Simulation summary

[B3LYP-D4/C-PCM with 12 explicit outer waters] [Zr(H2PO4)2(H2O)6]²⁺ dissolved in water, square antiprismatic, singlet, ligand bound by 2 phosphoryl O, protonated at phosphoryl O ×4; ligand, in any protonation state: phosphate: average Zr–O(phosphoryl) bond length = 2.061 Å, Zr–water bond distance (avg.) = 2.283 Å, total number of HBs donated to the outer solvating waters = 12, number of H-bonds accepted by the solute from the outer waters = 3